{"compound": "4H-SiC", "space_group": "P63mc", "system": "O on C's site next to O on C's site, 4H polytype, charge -1, C1 symmetry, atom: the defect's O with the shorter distance to its nearest Si, with 3 Si as neighbours", "method": "DFT (r2SCAN)", "maximum eigenvalue of the atom's 3×3 on-site Hessian block (all other atoms frozen) [eV/Å²]": 33.1, "on-site IFC (intermediate axis, other atoms fixed) [eV/Å²]": 15.6, "minimum principal value of the onsite force-constant tensor Φii (all other atoms clamped) [eV/Å²]": 6.51}